First-principles data

bare wurtzite ZnO(10-10), reaction SiH(NMe2)3 → SiH(NMe2)2* + NMe2* (dissociative adsorption), 1.34 nm² cell by r2SCAN+rVV10 -> new Si-O bond length in the product 1.63 Å, new N-Zn bond length in the product 1.93 Å
Si(110), with one H on each top Si atom, etch step (*Si)(*SiH)2Si(OH) + OH(g) → Si-O-Si, with the radical bridging the two atoms whose bond has parted (OH• breaking the Si-Si chain bond), 1.25 nm² cell by r2SCAN+rVV10 -> d(Si–O) of the new bond in the product 1.75 Å
bare (-111) surface of monoclinic HfO₂, reaction SiCl4 → SiCl3* + Cl* (dissociative adsorption), 1.31 nm² surface cell by r2SCAN+rVV10 -> new Si-O bond length in the product 1.59 Å, new Cl-Hf bond length in the product 2.43 Å
4H-SiC(0001) slab whose top-layer Si atoms are each capped with a single H, etch step (*C)2Si(OH)2 + H2O(g) + H2O(g) → (*C)Si(OH)3 + *CH + H2O(g) (H2O breaking the Si-C back bond, with a second H2O as the proton's relay; once the site has reacted with 1 H2O), 0.98 nm² surface cell by r2SCAN+rVV10 (remark: on the hexagonally stacked one of this polytype's two terraces) -> newly formed Si–O bond distance in the product state 1.63 Å, newly formed C–H bond distance in the product state 1.09 Å